Simulation summary

Compound  Symmetry  Case  Functional  Remark  Result
P on Se's site in free-standing monolayer WSe2 (2H) under 2% biaxial tension  -  -  r2SCAN+rVV10  such values missed their lab check  transition level ε(0/-) measured from the VBM 0.59 eV; transition level ε(0/-) measured down from the CBM 0.87 eV; vacuum-aligned ε(0/-1) -4.85 eV
one Mg adatom at the triangular-microfaceted B step of the Au(111) surface  -  -  r2SCAN+rVV10  -  distance to the closest Au atom at the foot of the step 2.63 angstrom; qB at the foot of the step 1.50 e; magnitude of the Hirshfeld spin moment at the step's foot 0.00 μB
indium vacancy (V_In) in the vicinity of the Al₂O₃/In₀.₅Ga₀.₅As(110) interface  -  In₀.₅Ga₀.₅As side of interface 2, 7.0 Å in, lower In₀.₅Ga₀.₅As (110) face against Al₂O₃, 4 As first neighbours  HISS  one site in one model; the defect moves or rebonds away from this site; the same calculation in HSE06 missed its lab check  defect transition level (+3/+1) above EV of In₀.₅Ga₀.₅As 0.25 eV; defect transition level (+1/-2) above EV of In₀.₅Ga₀.₅As 0.59 eV
Al₂MgO₄  Fd3̄m  spinel-type structure, shear on the (111) plane in the [11̄0] direction, remaining stresses relaxed to zero  DFT (r2SCAN)  -  energy increase ΔE relative to the unsheared crystal at 21% shear strain 86.9 meV/atom; energy increase ΔE relative to the unsheared crystal at 24.5% shear strain 112.4 meV/atom
CH3CH2O adsorbed on Ir(111) precovered with 2.9 PF3 per nm²  -  1.03 nm² cell  RPBE//rev-vdW-DF2  the same calculation in rev-vdW-DF2 missed its lab check on clean surfaces  formation energy relative to CH₄(g), H₂O(g) and H₂(g) 2.72 eV; coverage-induced change in adsorption energy from the clean surface (positive if weaker) 0.09 eV
a-InGaZnO₄ (cooling rate 270 K/ps)  -  O atom (bonded to 1 In, 1 Ga and 2 Zn; 3.42 Å from the defect) at interstitial H (charge +1; as a hydroxyl; nearest metals Zn at 2.3 Å, Zn at 2.5 Å, Ga at 2.7 Å, Ga at 3.0 Å and In at 3.0 Å)  DFT (r2SCAN)  such values missed their lab check; a learned potential made the glass  C_Q (e²qQ/h) of ¹⁷O 3.63 MHz; electric field gradient asymmetry parameter 0.58
(011̄2) GaF₃ at the fivefold site  -  ligand transfer F* + SiHCl(CH3)2 → H* + SiFCl(CH3)2, which hands H to a top Ga atom (originally bonded to 5 F), 2.01 nm² slab cell  r2SCAN+rVV10  not checked against measurements  energy of the deepest well located, relative to the separated reactants -1.48 eV; ΔE (most strongly bound state found → separated products) 1.38 eV
4H-SiC  -  As(Si)–Hᵢ center, quasi-cubic (k) Si site, total magnetic moment 1 μB for q = +1 and 0 μB for q = 0, metastable configuration for q = +1  hybrid DFT (HSE06)  one charge is never the lowest (negative U)  configuration coordinate displacement ΔQ for the +1/0 transition 1.01 amu^½ Å; maximum ionic displacement between the +1 and 0 charge states 0.15 angstrom
reaction between adsorbed Al(CH₃CH(CH₂)CH₃)3 and adsorbed NiCl₂ yielding Al(CH₃CH(CH₂)CH₃)3Cl and NiCl adsorbates on aluminum-terminated Ni₂Al₃(101̄1)  -  -  r2SCAN+rVV10//rev-vdW-DF2  the same calculation in rev-vdW-DF2 missed its lab check; the barrier may be far too high, as the path may not begin at the reactant's lowest pose; only an estimate, as no saddle converged  ETS − EIS, with the reactants adsorbed separately as the initial state 0.66 eV
periclase (MgO)  -  Rh(Mg), ground-state structure at each charge state q  DFT (r2SCAN)  the supercell may bias an open shell's anisotropy; not checked against measurements  dE_f/dε_∥ ((001) biaxial strain, tension positive, charge state -1, EF = E_VBM) -130 meV/%; strain derivative of the defect formation energy under uniaxial tension along [110], charge state -1, Fermi level at the VBM -62 meV/%
Pd₂Si  P6̄2m  La(Pd), energetically preferred site among the inequivalent ones  optB86b-vdW on r2SCAN geometries  not checked against measurements  solution energy of La relative to bulk La and bulk Pd 0.30 eV
zinc-blende GaAs  F4̄3m  Si(As)–Zn(Ga) center, charge -1, spin 1/2, about C3v symmetry, nucleus: Ga with 4 As at 2.45 to 2.46 Å, 6.14 Å from the atom with the most spin, mean of 3 alike  hybrid DFT (HSE06)  the isotropic part lacks core polarization  principal value of A(⁶⁹Ga) closest to zero 5.90 MHz; intermediate-magnitude principal value of the ⁶⁹Ga hyperfine tensor 6.32 MHz; largest-magnitude principal value of the ⁶⁹Ga hyperfine tensor 13.7 MHz
monoclinic HfO₂(001) after fluorination, with 7.6 F atoms/nm² in bridge sites  -  C atom (bonded to 3 H and C) of intact adsorbed EtOH, coverage = 0.95/nm2  r2SCAN ΔSCF on r2SCAN+rVV10 geometries  its lab check passed, but had no case like this; one of several forms of this termination; the surface is metastable, as it has a lower form  EB(C 1s) (adsorbate-free surface E_vac = 0, calibrated to one experimental line) 290.95 eV
hydroxylated bixbyite In2O3(111), with 3.4 bridging OH per nm²  -  reaction O-Sn(OMe)3* + H2O → O-Sn(OH)(OMe)2* + MeOH (co-reactant's ligand exchange; following O-H* + Sn(OMe)4 → O-Sn(OMe)3* + MeOH; the grafted Sn is bonded to two O of the surface), 1.78 nm² cell  r2SCAN+rVV10  this method missed its lab check on barriers; the barrier may be largely the molecule's release from another site  activation barrier relative to the adsorbed state 0.95 eV; apparent activation energy (TS relative to the separated reactants) -0.39 eV; reverse barrier from the adsorbed products 0.01 eV; overall reaction barrier, maximum energy rise from any state to a subsequent state, including product desorption 1.45 eV
V_O–2F complex near the interface of a-Al₂O₃ on a-SiO₂  -  within non-crystalline SiO₂, 1.7 Å from interface no. 1  hybrid DFT (HSE06)  one site in one model; includes a wider rearrangement of the stack; not checked against measurements  Eb relative to 2 free F atoms (positive if bound), at fixed charge q = +1 9.24 eV; Eb relative to 2 free F atoms (positive if bound), at fixed charge q = 0 10.71 eV; EB (positive = exothermic binding) from 2 atomic F, midgap EF in a-Al₂O₃ 10.71 eV; Eb relative to 2 free F atoms (positive if bound), EF at the CBM of a-Al₂O₃ 10.71 eV
amorphous In-Ga-Zn-O (In:Ga:Zn = 1:3:6)  -  H on metal at an O vacancy holding two H (charge 0)  HSE06 on r2SCAN geometries  such values missed their lab check, which had only other elements; a learned potential made the glass; some sites include a lasting rearrangement of the glass  site-averaged ²H quadrupolar coupling magnitude abs(C_Q) over 4 sites bonded to 2 Zn 0.061 MHz
(101) surface of α-cristobalite SiO₂ with 4.9 Q³ silanols/nm²  -  band of the O-C stretch of CH3 bonded to O (2 modes per cell) at the reacting site after the step O-H* + Si(nPr)(OMe)3 → O-Si(nPr)(OMe)2* + MeOH, 1.6 nm² per periodic cell  r2SCAN+rVV10  such values missed their lab check in r2SCAN+rVV10; the product may have lower forms  harmonic frequency ω of the band's lowest-frequency mode 1086 cm-1; harmonic vibrational frequency of the band's highest mode 1097 cm-1
Ti at the Σ3 (112)[11̄0] CTB in BCC W  -  sitting substitutionally on W positions, solute excess counted as 2.71 solute atoms per nm²  r2SCAN + Landauer transport  this method missed its lab check on pure metals' clean boundaries; the solute hardly binds there; the solute's site lies off the boundary plane; may not be converged  RA_doped − RA_clean 0.149 fΩ m²; areal resistance 1.14 fΩ m²; mean probability of electron backscattering at the interface 48.9 %; G/A (Landauer) 0.4276 ×10¹⁵ S/m²
ZrN(210) surface  Fm3̄m  15.4 Å thick slab, stepped cut, 4.59 × 10.25 Å surface cell, topmost N atom  DFT (r2SCAN)  r2SCAN probably overstates the clean faces' magnetism  Bader charge -1.85 e; minimum N-Zr distance 2.218 angstrom; magnetic moment on the atom 0.00 μB
N-terminated ε-TaN(101̄1) surface with one N atom 4.8 Å below it replaced by S  -  -  rev-vdW-DF2  -  height of S relative to the top atomic plane of the clean surface -4.78 angstrom; S offset from the lattice site 0.10 angstrom; closest sulfur–tantalum contact distance 2.23 angstrom; q_Bader(S) -1.21 e; greatest distance moved by a host atom 0.27 angstrom
gas-phase ligand exchange BBr3 + Al(N(CH3)2)3 → BBr2N(CH3)2 + Al(N(CH3)2)2Br  -  -  ωB97X-D3(BJ)  -  d(B-Br) for the reacting bond of reactant 1 1.89 angstrom; Mayer bond order of the reacting B-Br bond in the first reactant 1.38; q_Hirshfeld(B) in the first reactant 0.09 e; internuclear distance of the reacting Al–N bond in the second reactant 1.78 angstrom; Mayer bond order (MBO) of the reactive Al–N bond in the second reactant 1.11; Hirshfeld charge on Al in the second reactant 0.58 e
V_O + H near the Al₂O₃/GaN(0001) interface  -  1.1 Å inside the a-Al₂O₃ layer, measured from interface 2 with the N-face (0001̄) of GaN  HISS  one site in one model; the defect moves or rebonds away from this site; a lower structure may be missing; the passivant doesn't stay bonded at the defect; its depth differs with its charge; not checked against measurements  binding energy with respect to free atomic hydrogen (positive if favorable) for a Fermi level at the GaN valence band edge 3.65 eV; energy gain on capture of a neutral H atom from vacuum (Fermi level at the centre of the GaN gap, positive if exothermic) 1.62 eV
ZrSi₂  Cmcm  Au(Si), energetically preferred site among the inequivalent ones  DFT (r2SCAN)  not checked against measurements  solution energy of Au relative to bulk Au and bulk Si -0.19 eV
interstitial H in amorphous In-Ti oxide (In:Ti = 5:1)  -  mean over sites  HSE06 (relaxed in HSE06)  a learned potential made the glass; not checked against measurements; leaves out levels buried in the valence band, so may be too shallow; some of its traps are shallow in r2SCAN, and may ionise in a larger cell  filled KS level relative to the conduction band edge, charge state -1, as a hydroxyl next to two trapped electrons -1.12 eV
splitting of Si₂H₆* into 2 SiH₃* on the rhodium (111) facet bearing an acetylacetonate (acac) adlayer of 1.9 ligands per nm²  -  1.57 nm² cell, acac: acetylacetonate  optB88-vdW//rev-vdW-DF2  not checked against measurements; an adsorbed state may be short-lived; only a state on top of the layer, and a chemisorbed one may have been missed; it may split as it lands  reaction energy at infinite separation of the adsorbed species -3.12 eV
short-circuited Rh(001)/PbZr₀.₅Ti₀.₅O₃(001)/Rh(001) capacitor with a tetragonal P4mm film  -  17 cation planes thick, ending in PbO, ordered alloy, fcc Rh strained to fit the film, single domain, at the interface that the polarization points toward  r2SCAN+rVV10  not checked against measurements; the electrode is strained by up to 6.0%; an interface reacted  interface distance d from the film's terminal cations to the electrode's first atomic layer 2.31 angstrom; vertical buckling in the electrode's terminating layer at the interface 0.94 angstrom; net charge of the nearer electrode half by Bader partitioning, normalised to interface area -1.19 e/nm²; avg. Bader charge, outermost film O -1.15 e; maximum O–cation rumpling at the film's termination (positive for O outward) -0.40 angstrom
wurtzite CdS  P6₃mc  I(S), each chemical potential set to the energy per atom of the pure element  rev-vdW-DF2 with HSE06 band edges  not converged with the cell's size; not checked against measurements  energy of defect formation with the Fermi level at the gap centre 0.37 eV; ground-state defect charge for EF − EV = Eg/2 1 e
InN (P63mc) with C on 2.78% of the In sites (8.9×10²⁰ cm⁻³)  -  periodic array of neutral dopants, at the undoped r2SCAN lattice, site symmetry m, no spin-orbit coupling  TASK on r2SCAN geometries  the same calculation in HSE06 missed its lab check  absorption-edge blueshift of the pristine host in the rigid-band approximation (RBA) at equivalent electron doping 1.693 eV; Drude effective mass of the dopant-free host with as many conduction electrons, modelled with rigid bands 0.390 mₑ; unscreened plasma frequency ħω_p (rigid-band model of the undoped host, same electron density) 1.77 eV
a bilayer of ZrSSe (Se-Zr-S from the bottom) on ZrSSe (S-Zr-Se from the bottom) with its upper layer shifted 1/6 of the cell's long diagonal from AbC CbA stacking  -  sites lettered from the bottom, anions in capitals, AbC AcB is at 1/3  r2SCAN+rVV10  not checked against measurements  relative energy ΔE (reference: AbC AcB stacking) 42.21 meV per unit cell; interlayer distance between facing atomic planes 3.472 angstrom; dipole potential step (upper vacuum relative to lower vacuum) 15.0 mV
ZnSnO₃ with an amorphous structure  -  one Ne atom, most favorable site in one cell, center to nearest glass atom 2.23 Å before insertion, shortest contact after insertion 2.47 Å for Ne–O  r2SCAN on r2SCAN+rVV10 geometries  not checked against measurements; a learned potential made the glass; a lower site may be missing  incorporation energy relative to the isolated gas species (negative if bound) 0.69 eV
bare tetragonal SrTiO3(001), TiO2-ended  -  ordered monolayer of the amine C6H7N (R-NH2 → RNH2*, R = phenyl), 3.3 × 10¹⁴ molecules/cm², 1 per cell  BEEF-vdW on rev-vdW-DF2 geometries  not checked against measurements  monolayer formation energy per molecule from the uncoated substrate and the vapor (negative values favorable) -0.93 eV
aqueous-phase attack of the HF₂⁻ ion that cleaves the Si–N bond of SiF₃-NHSiH₃ (a cluster representing silicon nitride)  -  2 added explicit waters, c(etchant) = 1 mol/L, along the associative path  r2SCAN-D4/SMD//B3LYP-D4  this method missed its lab check; in ωB97M-V/SMD it lies below a neighboring minimum, so is no barrier from that side  G(TS2) − G(separated reactants) for H transfer at 25 °C -15.5 kJ mol⁻¹; G_rel of TS3 (Si–O formation + H transfer, 25 °C, zero at isolated reactants) -8.5 kJ mol⁻¹